Computed values

With rev-vdW-DF2, we obtain for the band of the bend of OH bonded to two Hf (the 2nd highest in wavenumber of 4 such; one mode per cell) at the reacting site after the step O-H* + O-Hf(OH)3* → (O)2Hf(OH)2* + H2O (earlier: HfCl4 binds at O-H and loses Cl as HCl, then H2O replaces the grafted group's Cl with OH, releasing HCl (three times)) on hydroxylated monoclinic HfO2(-111), with 2.3 terminal OH and 2.3 bridging OH per nm² (1.3 nm² cell) (remark: not checked against measurements; the product may have lower forms) an IIR per cell (E ⊥ surface) of 21 km/mol.

With rev-vdW-DF2, we obtain for the reaction Ni(CH2CHCH2)2* → Ni(CH2CHCH2)* + CH2CHCH2* on Ni-terminated δ-Ni2Si(100) (axes b < a < c) precovered with 4.8 I per nm² (1.05 nm² cell) (remark: this method missed its lab check on clean surfaces' barriers; the layer rearranges into a higher form than its reference, and a lower one may exist) an energy of the activated complex relative to the reactant in the gas phase of -0.76 eV.

Calculations on the gas-phase reaction Nb(CH3O)F4 + CH3OH → Nb(CH3O)2F3 + HF with PBE0-D3(BJ)//ωB97X-D3(BJ) (remark: the same calculation in ωB97M-V missed its lab check on activation energies; the saddle lies below the separated products) yield a ΔH‡(298 K) relative to separated reactants on the singlet surface of -4.7 kJ mol⁻¹.

With optB88-vdW//rev-vdW-DF2, we obtain for CHCCCHCCO* on Ir(100) (remark: the same calculation in rev-vdW-DF2 missed its lab check) a formation energy w.r.t. CH4(g) + H2O(g) + H2(g) of 6.47 eV.